Simulation summary

cubic barium tin oxide (Pm3̄m), Ru_Sn, 1 of 8 replaced by vdW-DF-cx (remark: doubtful: it includes the strain energy of another functional's geometry) → substitutional energy 2.9 eV
YLuO₃ (Cm), Ba_Lu (site 2 of 3), 1 of 6 replaced by HSE06 → substitutional energy 5.5 eV